Computed values

crystal	symmetry	system	functional	remark	result	experimental value
rock-salt SnTe(001)	Fm-3m	15.7 Å thick film	DFT-PBE	-	calculated E_gap 0.25 eV	bulk SnTe (Fm-3m): band gap = 0.18 eV
TiHfSrBaO6	Pmm2	-	DFT-r2SCAN	doubtful: the cell and its end members may not have kept one structure	formation energy referenced to the P4mm phases of BaSrTi2O6 and BaSrHf2O6 4.356 meV per atom	-
Sc2InN3	P-3m1	(10-10) surface, 8.5 Å film	DFT-r2SCAN	-	electron affinity χ 3.36 eV	-
Cd2Mg4SSe2Te3	Cm	-	DFT-PBE	doubtful	hole conductivity effective mass (directional harmonic mean) 0.488 mₑ	-
Pt7PdGeSi7	P1	-	PET-MAD-S 1.6 (machine-learned potential)	-	cell volume per atom 15.3 Å3/atom	-
cubic BAs	F-43m	(110) surface, 13.5 Å film	DFT-PBEsol	-	mean NN distance 2.044 Å; slab thickness between the outermost nuclei 12.17 Å; shortest interatomic distance 1.999 Å	-
ordered Ga0.5Al0.5P	P3m1	-	DFT-PBEsol	-	a-axis lattice constant 3.849 Å; cell length c 6.327 Å	-
LiNaSe	F-43m	-	SevenNet-l3i5 (machine-learned potential)	without LO-TO splitting	top zone-centre optical mode 233 cm-1	-